According to r2SCAN+rVV10//rev-vdW-DF2, the dissociation of adsorbed AlH(N(CH3)2) into adsorbed AlH and adsorbed N(CH3)2 on Mo(110) (remark: the same calculation in rev-vdW-DF2 missed its lab check; a bond is so stretched that an adsorbate may be little more than its pieces; the barrier may be far too high, as the path may not begin at the reactant's lowest pose) has an activation barrier relative to the adsorbed reactant of 0.59 eV.
At the HSE06 on r2SCAN geometries level, a Zn atom (neighbours O at 1.85, 1.96, 1.99 and 2.04 Å; nearest metal In at 3.08 Å; 3.91 Å from the defect) at interstitial H (charge 0; as H on metal; nearest metals Zn at 1.7 Å, Zn at 1.7 Å, Ga at 3.0 Å, Zn at 3.3 Å and In at 3.4 Å) in amorphous InGaZnO4 of low density (5.53 g/cm³) (remark: a learned potential made the glass; the structure isn't a minimum in HSE06; this form is never the stable one in HSE06) shows a s-orbital spin population in the atom's PAW sphere of 0.003 electrons, a p-projected spin density integrated over the atomic PAW sphere of 0.005 electrons and a net spin of d character in the atom's projector augmented-wave sphere of 0.007 electrons.
At the r2SCAN-D4//ωB97X-D3(BJ) level, the gas-phase dissociative ionization e⁻ + Mo(iPrCp)H2 → MoH2 + iPrCp⁺ (rearranged) + 2 e⁻ (remark: not checked against measurements) shows a thermochemical threshold at 0 K of 10.26 eV.
At the DD-r2SCAN level, the C(N)-V(N) complex in β-silicon nitride in P6_3/m (charge-state-specific ground-state geometry) (remark: not checked against measurements) shows a P_min (q = +2, E_F at VBM), lowest principal value of the elastic dipole tensor P_ij (P > 0 for expansion) of 5.3 eV, an intermediate principal double-force moment of the defect (elastic dipole, positive = expansive), charge +2, Fermi level at the top of the valence band of 14.7 eV and a P_1 in the +2 charge state for E_F = E_v (elastic dipole principal values ordered P_1 ≥ P_2 ≥ P_3, positive for dilatation of the crystal) of 23.1 eV.